r²SCAN with spin-orbit coupling predicts that Sr3As4 [Fdd2] has a VB-edge spin splitting Δv from r2SCAN of 1 meV, a spin splitting at the bottom of the conduction band with the r2SCAN meta-GGA of 0.000 meV, a r2SCAN k-linear spin-splitting coefficient at the CBM of 0.11 eV Å, a relative weight of the Rashba component in the r2SCAN conduction-band-edge spin texture of 53 % and a proportion of conduction band edge spin polarization along one axis, r2SCAN meta-GGA of 100 %.

r²SCAN with spin-orbit coupling predicts that LiCu₂AsS₄ [I4̄2m, #121] has a VB-edge spin splitting Δv from r2SCAN of 0.000 meV, a r²SCAN linear spin-splitting constant α_VBM of 0.08 eV Å, a Rashba character of the spin texture around the valence band maximum in r²SCAN of 0.00 %, a spin splitting at the bottom of the conduction band with the r2SCAN meta-GGA of 0.000 meV and a r2SCAN k-linear spin-splitting coefficient at the CBM of 0.03 eV Å.